DFT results

Formula & Functional & Remark & Result \\
\hline
non-crystalline Bi$_{0.61}$Si$_{0.39}$O$_{1.695}$ & r2SCAN with HSE06's shift & a learned potential made the glass & calculated band gap energy by the Tauc method 3.81 eV; n (λ = 633 nm) 2.066 \\
amorphous Zn45Si30W20Ga5 oxide & r2SCAN with HSE06's shift & a learned potential made the glass & calculated band gap energy by the Tauc method 4.49 eV; n (λ = 633 nm) 1.776 \\
non-crystalline Si$_{0.91}$Al$_{0.09}$O$_{x}$N$_{y}$ (N/(N+O) = 0.7) & r2SCAN with HSE06's shift & a learned potential made the glass & calculated band gap energy by the Tauc method 4.85 eV; n (λ = 633 nm) 1.900 \\
non-crystalline Ge$_{43}$Se$_{24}$Si$_{6}$Te$_{27}$ & r2SCAN with HSE06's shift & a learned potential made the glass; this method failed a lab check: Tauc gap, between like materials & calculated band gap energy by the Tauc method 0.625 eV \\
non-crystalline Hf$_{0.65}$Al$_{0.35}$O$_{1.825}$ & r2SCAN with HSE06's shift & a learned potential made the glass & calculated band gap energy by the Tauc method 5.71 eV; n (λ = 633 nm) 1.970 \\
non-crystalline Ge$_{25}$Sb$_{20}$Se$_{39}$Te$_{16}$ & r2SCAN with HSE06's shift & a learned potential made the glass; this method failed a lab check: Tauc gap, between like materials & calculated band gap energy by the Tauc method 0.863 eV \\
non-crystalline Al$_{0.7}$Mg$_{0.14}$B$_{0.08}$Si$_{0.08}$O$_{1.47}$ & r2SCAN with HSE06's shift & a learned potential made the glass & calculated band gap energy by the Tauc method 5.55 eV; n (λ = 633 nm) 1.643 \\
amorphous La50Zr31Hf19 oxide & r2SCAN with HSE06's shift & a learned potential made the glass & calculated band gap energy by the Tauc method 5.26 eV; n (λ = 633 nm) 2.084 \\
non-crystalline Si$_{0.35}$Y$_{0.34}$Al$_{0.31}$O$_{x}$N$_{y}$ (N/(N+O) = 0.2) & r2SCAN with HSE06's shift & a learned potential made the glass & calculated band gap energy by the Tauc method 5.12 eV; n (λ = 633 nm) 1.841 \\
non-crystalline Ti$_{0.9}$Si$_{0.1}$O$_{2}$ & r2SCAN with HSE06's shift & a learned potential made the glass & calculated band gap energy by the Tauc method 4.05 eV; n (λ = 633 nm) 2.349 \\
amorphous Ti71Bi19W10 oxide & r2SCAN with HSE06's shift & a learned potential made the glass & calculated band gap energy by the Tauc method 3.83 eV; n (λ = 633 nm) 2.391 \\
amorphous Sb26Ge12S49Se13 & r2SCAN with HSE06's shift & a learned potential made the glass; this method failed a lab check: Tauc gap, between like materials & calculated band gap energy by the Tauc method 2.06 eV \\
non-crystalline Al$_{0.54}$Si$_{0.46}$O$_{x}$N$_{y}$ (N/(N+O) = 0.49) & r2SCAN with HSE06's shift & a learned potential made the glass & calculated band gap energy by the Tauc method 4.85 eV; n (λ = 633 nm) 1.822 \\
non-crystalline Zn$_{0.61}$Ge$_{0.3}$W$_{0.09}$O$_{1.48}$ & r2SCAN with HSE06's shift & a learned potential made the glass & calculated band gap energy by the Tauc method 3.58 eV; n (λ = 633 nm) 1.917 \\
non-crystalline Si$_{0.41}$B$_{0.34}$Ca$_{0.25}$O$_{1.58}$ & r2SCAN with HSE06's shift & a learned potential made the glass & calculated band gap energy by the Tauc method 6.85 eV; n (λ = 633 nm) 1.567 \\
non-crystalline Si$_{0.63}$Sr$_{0.37}$O$_{x}$N$_{y}$ (N/(N+O) = 0.35) & r2SCAN with HSE06's shift & a learned potential made the glass & calculated band gap energy by the Tauc method 4.98 eV; n (λ = 633 nm) 1.760 \\